Calculations on Hf3SnO8 (P4/mmm) with GGA-PBEsol (remark: doubtful: it includes the strain energy of another functional's geometry) yield a ΔHf of -3.08 eV/atom.